Simulation summary

formula, symmetry, system, theory, vibrational energy ħω of S in the fixed host (lowest of three modes) [meV], vibrational energy ħω of S in the fixed host (middle of three modes) [meV], vibrational energy ħω of S in the fixed host (highest of three modes) [meV]
cubic WN, Pm3̄m, "S at a vacancy trap on the N sublattice, S coordinated by 4 W and 8 N", r2SCAN, 21, 66, 66
orthorhombic MoN, Pnma, "S at a vacancy trap on the N sublattice, S coordinated by 6 Mo and 6 N", r2SCAN, 51, 57, 58